orthorhombic-I ZrO2 (space group Pbca) / DFT (r2SCAN) (remark: with a line 97% as strong at 96 cm⁻¹) / frequency of the most intense Raman mode above 50 cm⁻¹ 482 cm^-1